1. GaBP2 in Pmc21: DFT (PBE) (remark: doubtful: the gap is so narrow that the bands may be inverted) hole effective mass (harmonic mean over directions) 0.320 mₑ
2. TaP in P-6m2, (11-20) surface, 9.9 Å film: DFT (PBEsol) vacuum work function 4.19 eV
3. CGe₂Si(112̄0) in P3m1, trigonal, 5.2 Å thick film: PET-MAD-S 1.6 (machine-learned potential) specific surface energy 0.88 J m⁻²
4. 3R-molybdenum disulphide, 2D sheet, 2-layer-thick film: HSE06@PBE (remark: doubtful: the step to a band edge, which was taken from another method's bands, may not hold here) E_vac − E_CBM 3.87 eV; vs experiment: MoS2 (P63/mmc): electron affinity = 4 eV
5. C₂NNb₆ in P312, trigonal: DFT (PBEsol) D_calc 8.141 g cm⁻³, average nearest-neighbor distance ⟨dNN⟩ 2.153 Å, lattice parameter along the a axis 5.339 Å, cell length c 4.920 Å, N–neighbour distance averaged over the 6 closest atoms 2.148 Å, C–neighbour distance averaged over the 6 closest atoms 2.171 Å
6. C (carbon), 2D sheet: DFT (PBE) (remark: doubtful) vacuum work function 4.22 eV
7. rock-salt HfN in Fm-3m, (001) surface, 11.2 Å film: SevenNet-l3i5 (machine-learned potential) specific surface energy 1.46 J m⁻²
8. rock-salt TiN in Fm-3m, (001) surface, 10.5 Å film: DFT (PBEsol) average nearest-neighbor distance ⟨dNN⟩ 2.060 Å, film thickness t from the outermost nuclear positions 8.537 Å, shortest nearest-neighbor distance 1.993 Å
9. B1 sodium bromide(110), 10.6 Å thick film: DFT (PBE) average nearest-neighbor distance ⟨dNN⟩ 2.932 Å, film thickness t from the outermost nuclear positions 8.566 Å, shortest nearest-neighbor distance 2.869 Å
10. Ge₄S₃Se₅ in C2, monoclinic: PET-OMat-S (machine-learned potential) (remark: without LO-TO splitting) maximum zone-center phonon frequency (no LO-TO splitting) 364 1/cm
11. niobium tantalum vanadium selenide NbTa₂VSe₈ in P1̄, triclinic: PET-OMat-S (machine-learned potential) (remark: not the ground state) average volume per atom 22.2 Å3/atom
12. intermetallic CaPtGa(010) in Pnma, orthorhombic, 8.8 Å thick film: PET-OMAD-S (machine-learned potential) specific surface energy 0.96 J m⁻²